DFT results

r2SCAN+U run on Sr2AgCu2V3O12 (I41/a), temperature: 400 finished: four-phonon contribution to the total scattering rate of heat-carrying phonons at 400 K (BTE, r2SCAN+U) = 20.2 %, thermal-conductivity-weighted median phonon mean free path Λ50 at 400 K (Boltzmann transport, r2SCAN with Hubbard U) = 2.4 nm